Task: estimate the r2SCAN + T-matrix result for an arsenic dopant on a boron site in zinc-blende BP (charge state +1, 1 unpaired electron) (remark: not checked against measurements; leaves out scattering by the defect's spin or reorientation).
Answer: phonon-scattering resonance frequency f_res 4.0 THz

Q: What does DD-PBE0 give for the interstitial O₂ molecule in InGaZnO₄ (amorphous) (void-adjacent site where it sits as triplet O₂ in charge state 0, neither O bonded to a metal) (remark: a learned potential made the glass; not checked against measurements, and a related check on crystals missed; one site in one model; includes a lasting rearrangement of the glass)?
A: The transition level ε(2-/0) measured down from the CBM is 1.02 eV and the transition level ε(1-/0) measured down from the CBM is 1.40 eV.

Q: What does harmonic transition-state theory on RPBE//rev-vdW-DF2 give for AlH₃–N(CH₃)₃ bond cleavage in adsorbed AlH₃(N(CH₃)₃), leaving AlH₃* and N(CH₃)₃*, on the Al/Co-terminated (110) surface of CoAl (remark: it probably has a faster way to split)?
A: The log₁₀ of the forward rate constant kf (s⁻¹) at 200 °C is 8.3, the log₁₀ of the forward rate constant kf (s⁻¹) at 300 °C is 9.4, the log₁₀ of the forward rate constant kf (s⁻¹) at 400 °C is 10.1, the log10 kb (s⁻¹ per site, unit coverages) at 300 °C is 11.8 and the base-10 logarithm of the reactive sticking coefficient at 300 °C is 0.0.

Task: estimate the ωB97M-V/SMD//B3LYP-D4 with no outer waters result for the aqueous species Cu(NH₃)(H₂O)₄²⁺ (square pyramidal, doublet).
Answer: Cu–NH3 Wiberg bond index 0.30, minimum Cu–water Wiberg bond order 0.08 and maximum copper–water bond order (Wiberg) 0.17

Q: What does HSE06 ΔSCF on r2SCAN+rVV10 geometries give for an O atom (bonded to Ru) of intact adsorbed RuO4 on amorphous Si₃N₄ surface with 4.3 NH₂ and 4.3 NH groups per nm² (adsorbed at an areal density of 0.86/nm²) (remark: its lab check passed, but had no case like this; one small patch, and a learned potential made the glass; the surface is metastable, as it has a lower form; a bond of the surface opens; less sure, as electrons probably drifted into a level that the hole pulls down; about the mean of a spin-split line)?
A: The O 1s core-level binding energy (CLBE, from the surface's pre-adsorption vacuum level, aligned to one measured peak) is 533.82 eV.

Q: What does r2SCAN on HSE06 geometries give for a vacancy of Ge next to a vacancy of Ge in diamond-cubic Ge [Fd-3m] (at the measured lattice, charge -2, spin 1, about C2h symmetry, nucleus: Ge with 4 Ge at 2.45 to 2.51 Å, 4.0 Å from the atom with the most spin, mean of 4 alike) (remark: the ground state is unsure; probably depends on the cell's size; the isotropic part lacks core polarization)?
A: The a_iso(⁷³Ge) is -5.90 MHz and the anisotropic ⁷³Ge hyperfine coupling constant b (A∥ = a + 2b) is -0.67 MHz.

Q: What does r2SCAN+rVV10 give for Hf₀.₅Zr₀.₅O₂ in the antipolar Pbca structure with a cation-site Ce doping level of 6.25% (σ = 0, single SQS configuration, Hf₁₅Zr₁₅Ce₂O₆₄)?
A: The ECN(Ce) is 6.8, the mean bond distance of Ce to its bonded neighbours is 2.263 Å, the ECN(Hf) is 6.9, the mean bond distance of Hf to its bonded neighbours is 2.138 Å, the ECN(Zr) is 6.8 and the mean bond distance of Zr to its bonded neighbours is 2.151 Å.

Q: What does PBE0-D3(BJ)//ωB97X-D3(BJ) give for the product complex of the gas-phase ligand exchange Pt(MeCp)(CH3)3 + AlH3 → PtH(MeCp)(CH3)2 + AlH2(CH3) (singlet spin state) (remark: not checked against measurements)?
A: The relative enthalpy ΔH at 298 K (isolated reactants taken as zero) is -118.4 kJ/mol.

Q: What does LC-ωPBE-D3(BJ)/SMD//B3LYP-D4 give for HF₂⁻-mediated Ga–N bond breaking with NH₄⁺ participation in the GaN model compound Ga(OH)₂(H₂O)-NHGa(OH)₂(H₂O) in water (extra explicit H2O: 3, etchant: 1 mol/L, preassociated, pathway: metal binds incoming ligand first) (remark: this method missed its lab check; the metal has fewer neighbors than in many solids, so may react far more easily than its film; the metal may hold too few waters; ωB97M-V's barriers on metals are below measured ones; forms with a further bridge, which can be much lower, were left out)?
A: The free energy of activation ΔG_act (25 °C, max. rise from reactants or any prior minimum, even off-path) is 61.5 kJ/mol and the log10 of the per-bond transition state theory rate in s⁻¹ at 25 °C with 1 M preformed etchant complex is 2.0.

Task: estimate the r2SCAN result for Mn at the Ir(111)/α-quartz SiO₂(0001) coincidence interface with O-terminated SiO₂ (preferred site, area per solute 0.83 nm², surface cell ratio 13:4, relative rotation 13.9°, residual SiO₂ strain -0.4% / -0.4%) (remark: an idealized interface, with no sites tried inside the SiO2; the partner has distorted; a lower, rearranged form isn't counted).
Answer: d_min(Mn-O) at the Mn solute 1.88 Å, d_min(Mn-Ir) at the Mn solute 2.46 Å, net atomic charge of the Mn solute (Bader) 1.45 e, Hirshfeld spin moment of the Mn solute 3.59 Bohr magnetons and Voronoi polyhedral volume of the Mn solute atom 11.7 Å^3

Q: What does LDA give for an antiparallel bilayer of CdI2-type PbCl2 on InSe sliding from AbbA BaC to AbbA CbA stacking (sites labeled bottom to top, uppercase for anions and lowercase for cations, strained to the same lattice parameter) (remark: not checked against measurements)?
A: The peak interlayer shear stress (out of AbbA BaC stacking) is 291 MPa.

Task: estimate the r2SCAN+rVV10 result for the reaction Si-N + HF → Si-F + H-N of one molecule with one Si-N bond in H-containing amorphous SiBCN (8 at.% H, simulated as Si₂₈B₂₄N₅₄C₈H₁₀) (for a single 1.8 Å bond selected for its low transition-state energy, attacked Si coordinated by 3 N and 1 C, leaving N by 3 Si at 100° and 107° to that bond) (remark: this method missed its lab check on reaction energies; the glass is a bond-switching model; this glass's gap and easiest reactions may be those of defects; the attacked bond doesn't fully break).
Answer: change in Gibbs free energy on reaction at 1 bar per gaseous species and 25 °C -0.46 eV, change in Gibbs free energy on reaction at 1 bar per gaseous species and 400 °C 0.12 eV and change in Gibbs free energy on reaction at 1 bar per gaseous species and 900 °C 0.88 eV

Q: What does r2SCAN with semicore states give for a Zn atom (bonded to 4 O at 1.98 to 2.16 Å) in amorphous In-Zn oxide (In:Zn = 1:1) (defect-free, quenched sample 3) (remark: such values missed their lab check; a learned potential made the glass)?
A: The C_Q (e²qQ/h) of ⁶⁷Zn is 13.7 MHz.

Q: What does PBEsol ΔSCF on HSE06 geometries give for a Si atom (bonded to 4 O at 1.60 to 1.64 Å; 5.6 Å into the amorphous SiO2 from the interface) in a stack of Si(111) with an overlayer of SiO₂ (model 2) (remark: atoms' shifts narrowly missed their lab check; one small model of the interface; the frozen core made Si's shifts 12% too large in test molecules; includes this model's interface dipole)?
A: The EB − ⟨EB⟩ for Si 2p (average taken inside the Si layer) is 3.77 eV, the ΔEB(Si 2p, initial state) relative to the Si interior mean is 1.43 eV and the core-hole screening contribution to the Si 2p shift with respect to the average line inside the elemental silicon is 2.34 eV.

Task: estimate the r2SCAN+rVV10 result for wz-AlN with a cation-site Sc concentration of 25% (σ = 0, Al₃₆Sc₁₂N₄₈ SQS (one configuration), homogeneous P reversal, wurtzite → h-BN-like → inverted wurtzite).
Answer: spontaneous polarization Ps (half the switched charge along c) 116.9 μC/cm², mean anion displacement relative to the cations 1.090 Å and effective charge of an anion over its travel -3.00 e

Q: What does r2SCAN+rVV10//PBE0-D3(BJ) give for the gas-phase reaction SiI3OH → SiI2OH + I (remark: not checked against measurements)?
A: The reaction enthalpy at 298 K is 274.4 kJ/mol.